* alpha-quartz GeO2 (P3121), Ti on Ge's site: HSE06 (+/0) defect level above the top of the valence band 0.24 eV, (+/0) defect level below the bottom of the conduction band 5.22 eV
* wurtzite-stannite Cu2CdGeS4, N substituting for S, site 2a at 0 0.7 0.35: HSE06 (remark: further charges may be stable) (0/-) defect level above the top of the valence band 0.55 eV, (0/-) defect level below the bottom of the conduction band 1.13 eV
* YScSe3 (C2/m), Zr on Sc's site, site 2a at 0 0 0: r²SCAN+rVV10 with HSE06 band edges (+/0) defect level above the top of the valence band 1.26 eV, (+/0) defect level below the bottom of the conduction band 0.18 eV
* CdGa4Sb4Se (R3m), F substituting for Se: HSE06 (+/-) defect level above the top of the valence band 0.65 eV, (+/-) defect level below the bottom of the conduction band 0.15 eV
* cubic RuSe2, Br substituting for Se: HSE06 (+/0) defect level above the top of the valence band 1.25 eV, (+/0) defect level below the bottom of the conduction band 0.01 eV
* CdCON2H4Cl2 (P-1), vacant N site: HSE06 (remark: further charges may be stable) (+/0) defect level above the top of the valence band 4.43 eV, (+/0) defect level below the bottom of the conduction band 0.82 eV
* Ca3WO6 (R-3), N substituting for O, site 18f at 0.03 0.18 0.9: r²SCAN with HSE06 band edges (0/-) defect level above the top of the valence band 1.93 eV, (0/-) defect level below the bottom of the conduction band 2.94 eV
* ilmenite-type ZnGeO3, N substituting for O: r²SCAN with HSE06 band edges (0/-) defect level above the top of the valence band 2.39 eV, (0/-) defect level below the bottom of the conduction band 2.03 eV
* Ba3Sc4O9 (R-3m), interstitial Sc: r²SCAN with HSE06 band edges (remark: further charges may be stable) (3+/2+) defect level above the top of the valence band 3.91 eV, (3+/2+) defect level below the bottom of the conduction band 1.04 eV, (2+/-) defect level above the top of the valence band 4.43 eV, (2+/-) defect level below the bottom of the conduction band 0.52 eV
* Tm4O4(BO3)Cl (P21/c), vacant B site: HSE06 (remark: 4f levels left out) (-/3-) defect level above the top of the valence band 3.07 eV, (-/3-) defect level below the bottom of the conduction band 3.46 eV
* Y3GaS6 (Cmc21), Ga vacancy: r²SCAN with HSE06 band edges (3+/+) defect level above the top of the valence band 0.46 eV, (3+/+) defect level below the bottom of the conduction band 2.64 eV, (+/-) defect level above the top of the valence band 1.28 eV, (+/-) defect level below the bottom of the conduction band 1.82 eV, (-/3-) defect level above the top of the valence band 1.54 eV, (-/3-) defect level below the bottom of the conduction band 1.55 eV
* Ba2AsSe3Br (Pnma), N on Se's site, site 8d at 0.21 0.0 0.42: DD-RSH-CAM (+/0) defect level above the top of the valence band 0.34 eV, (+/0) defect level below the bottom of the conduction band 2.83 eV, (0/-) defect level above the top of the valence band 1.57 eV, (0/-) defect level below the bottom of the conduction band 1.61 eV
* aragonite CaCO3, N substituting for O, site 8d at 0.09 0.03 0.82: HSE06 (remark: further charges may be stable) (0/-) defect level above the top of the valence band 2.73 eV, (0/-) defect level below the bottom of the conduction band 3.49 eV
* K2AgSbS4 (Pnn2), Sm substituting for Ag, site 2a at 0 0 0.51: r²SCAN+rVV10 with HSE06 band edges (remark: further charges may be stable; 4f levels left out) (2+/+) defect level above the top of the valence band 0.80 eV, (2+/+) defect level below the bottom of the conduction band 1.40 eV, (+/0) defect level above the top of the valence band 0.86 eV, (+/0) defect level below the bottom of the conduction band 1.34 eV
* Pb5ZrTi4O15 (Cmm2), Pb vacancy, site 2a at 0 0 0: DD-RSH-CAM (0/2-) defect level above the top of the valence band 0.46 eV, (0/2-) defect level below the bottom of the conduction band 3.46 eV
* C12H12Br2CdN2O2 (P-1), vacant H site, site 2i at 0.39 0.61 0.15: HSE06 (remark: further charges may be stable) (+/0) defect level above the top of the valence band 1.55 eV, (+/0) defect level below the bottom of the conduction band 1.93 eV